Calculated properties

POF3* → PF3* + O* on Mo(110)
functional: harmonic transition-state theory on r2SCAN+rVV10//rev-vdW-DF2
remark: the same calculation in rev-vdW-DF2 missed its lab check on barriers
log10 of the forward rate constant in s⁻¹ (200 °C): 11.9
log10 of the forward rate constant in s⁻¹ (300 °C): 12.0
log10 of the forward rate constant in s⁻¹ (400 °C): 12.1
log10 of the backward rate constant in s⁻¹ (300 °C, per site at unit coverages): 0.7
log10 of the reaction probability per collision from the gas (300 °C): 0.0

reaction Ru(cymene)(chd)* + O* → Ru(chd)* + cyclo[C(CH(CH3)2)CHCHC(CH3)(O)CHCH]* on Ru(10-15), chd: 1,3-cyclohexadiene, cymene: p-cymene
functional: harmonic transition-state theory on r2SCAN+rVV10//rev-vdW-DF2
remark: the same calculation in rev-vdW-DF2 missed its lab check on barriers; the barrier may be far too high, as the path may not begin at the reactant's lowest pose
log10 of the forward rate constant in s⁻¹ (200 °C, per site at unit coverages): -19.7
log10 of the forward rate constant in s⁻¹ (300 °C, per site at unit coverages): -14.1
log10 of the forward rate constant in s⁻¹ (400 °C, per site at unit coverages): -10.1
log10 of the backward rate constant in s⁻¹ (300 °C, per site at unit coverages): -7.0